Computed values

crystal & symmetry & case & functional & remark & result \\
\hline
ZnBi2F12 & P-1 & sheet, 2 layers & r²SCAN+D3(BJ) & - & mean distance to the nearest neighbour 1.989 Å; height between the outermost atoms 15.98 Å; mean spacing of the layers 8.333 Å \\
AuLa$_{3}$S$_{6}$ & No. 2 & (110) surface, 10.7 Å thin film & EV93 & doubtful: the cells may differ in a second way, such as a distortion that only some of them made, so their differences needn't come from the stated change & ionization potential 5.0 eV \\
Ag$_{2}$Au$_{2}$Sr & No. 139 & - & SevenNet-l3i5 (machine-learned potential) & without LO-TO splitting & highest zone-center phonon frequency 127 cm⁻¹ \\
AlCaSiZn$_{2}$ & No. 119 & (100) surface, 6.0 Å thin film & r²SCAN & - & work function 4.0 eV \\